{"compound": "ordered In0.25Ga0.25Al0.5N", "space_group": "P-42c", "system": "V_Al⁰ (site 1 of 2), 32-atom cell", "method": "GGA-PBEsol", "net spin magnetic moment per cell [μ_B]": 3, "maximum atom-resolved spin moment [μ_B]": 0.514}
{"compound": "benitoite-type BaSi4O9", "system": "B_Si (6-fold site), 1 in 8", "method": "GGA-PBEsol", "net spin magnetic moment per cell [μ_B]": 0.998, "maximum atom-resolved spin moment [μ_B]": 0.448}
{"compound": "Cd5S4Se", "space_group": "I-4", "system": "neutral Cd vacancy (next to 4 S), 30-atom cell", "method": "r²SCAN", "remark": "doubtful: the moment doesn't fit the electron count, so bands are partly filled on this k-mesh", "net spin magnetic moment per cell [μ_B]": 1.777, "maximum atom-resolved spin moment [μ_B]": 0.209}
{"compound": "Ba2ZrPdO6", "space_group": "Fm-3m", "system": "Ta substituting for Zr, 1 in 4", "method": "SCAN+rVV10", "net spin magnetic moment per cell [μ_B]": 1, "maximum atom-resolved spin moment [μ_B]": 0.266}
{"compound": "sodalite-type Ca4Al6O13", "system": "Cu_Ca, 1 in 8", "method": "r²SCAN", "net spin magnetic moment per cell [μ_B]": 1, "maximum atom-resolved spin moment [μ_B]": 0.694}
{"compound": "ordered AlP0.25As0.75", "space_group": "I-42m", "system": "Al_As⁰ (site 2 of 2), 64-atom cell", "method": "GGA-PBEsol", "net spin magnetic moment per cell [μ_B]": 2, "maximum atom-resolved spin moment [μ_B]": 0.332}
{"compound": "AlHfNbO6", "space_group": "P42nm", "system": "Nb_Hf⁰, 36-atom cell", "method": "r2SCAN+rVV10", "net spin magnetic moment per cell [μ_B]": 1, "maximum atom-resolved spin moment [μ_B]": 0.301}
{"compound": "AgBC4N4", "space_group": "P-43m", "system": "Zn substituting for Ag, 25% Zn", "method": "LDA", "net spin magnetic moment per cell [μ_B]": 0.993, "maximum atom-resolved spin moment [μ_B]": 0.104}
{"compound": "D019 Ni3Al", "system": "Al_Ni⁰, 24-atom cell", "method": "HSE12", "remark": "doubtful", "net spin magnetic moment per cell [μ_B]": 8.178}
{"compound": "WMn4Al", "space_group": "F-43m", "system": "Mo_Mn, 1 in 16", "method": "r²SCAN", "remark": "doubtful", "net spin magnetic moment per cell [μ_B]": 18.15}
{"compound": "CoAsO4", "space_group": "Pnc2", "system": "Ge substituting for As, 1 in 4", "method": "GGA-PBEsol", "net spin magnetic moment per cell [μ_B]": 1, "maximum atom-resolved spin moment [μ_B]": 0.259}
{"compound": "monoclinic Ag2CO3", "system": "Ni_C, 1 in 6", "method": "r²SCAN", "remark": "doubtful: the moment doesn't fit the electron count, so bands are partly filled on this k-mesh", "net spin magnetic moment per cell [μ_B]": 3.256, "maximum atom-resolved spin moment [μ_B]": 1.871}